Within HSE06, CdZnSiTe4 [I-4] is found to have a calculated band-gap energy of 1.93 eV.
Within HSE06, Pb2YSbO6 [C2/c] is found to have a calculated band-gap energy of 4.02 eV.